Q: What does PBEsol give for Ta8Mo (space group I4/mmm)?
A: The DOS within ~0.4 eV of EF is 1.162 states/eV per atom.

Task: estimate the PBEsol result for tetragonal Nb₄W₅Mo intermetallic (space group P4/mmm).
Answer: DOS within ~0.2 eV of EF 0.496 states/eV per atom, G_Hill 100.2 GPa, Hill-averaged Young's modulus 266.5 GPa, elastic stiffness constant C11 435.0 GPa, elastic stiffness constant C12 176.2 GPa and elastic stiffness constant C13 173.7 GPa

Q: What does PET-OMat-S (machine-learned potential) give for a neutral Nb-on-Pd antisite (site 3 of 4) in tetragonal YNb₂Pd₉ intermetallic (space group P4/mmm) (vs. pure elements, 24 atoms/cell)?
A: The formation energy E_f is 0.24 eV.

Q: What does HSE06 give for V substituting for Sn in BaLa2SnO6 (space group P21/c) (1 in 4)?
A: The ΔE_sub is -2.53 eV.